{"formula": "amorphous InGaZnO4 (cooled at 3 K/ps)", "case": "Zn atom (neighbours O at 1.97, 1.97, 2.07 and 2.14 Å; H at 1.70 Å; nearest metal Zn at 2.87 Å; 1.7 Å from the defect) at interstitial H (charge 0; as H on metal; nearest metals Zn at 1.7 Å, Zn at 1.8 Å, Ga at 2.9 Å, Zn at 3.4 Å and Zn at 3.5 Å)", "xc": "HSE06 on r2SCAN geometries", "remark": "a learned potential made the glass; the isotropic part lacks core polarization; this form is never the stable one in HSE06", "a_iso(⁶⁷Zn) [MHz]": -52.7, "principal value of A(⁶⁷Zn) with the smallest magnitude [MHz]": -34.3, "⁶⁷Zn hyperfine principal value (intermediate in magnitude) [MHz]": -53.5, "principal ⁶⁷Zn hyperfine coupling constant of largest magnitude [MHz]": -70.5}